DFT results

bcc W Σ17(530)/[001] symmetric tilt GB with F solute atoms, replacing W, 1.14 solute atoms per nm² by r²SCAN => minimum F-W internuclear distance 2.21 Å, Bader-analysis charge state of the fluorine solute (negative = electrons gained) -0.81 e, dilation normal to the GB plane relative to the clean GB -0.08 Å